First-principles data

crystal  symmetry  experiment  method  formation energy from the elements [eV per atom]
aluminium arsenate  I-4  AlAsO4 (P3121): formation enthalpy = -1431.1 kJ/mol (298.15 K)  r²SCAN+rVV10  -2.18